{"formula": "Ti2Ge", "sg": "P4/nmm", "case": "neutral H interstitial, 24-atom cell", "xc": "PBEsol", "density of states within about 0.4 eV of the Fermi level [states/eV per atom]": 0.823}
{"formula": "KAgF4", "sg": "I4/mcm", "case": "neutral K vacancy, 24-atom cell", "xc": "HSE06", "calculated widest gap near the Fermi level [eV]": 3.228, "calculated gap between filled and empty levels [eV]": 0.000, "net spin moment of the cell [μB]": 1, "largest spin moment on one atom [μB]": 0.111}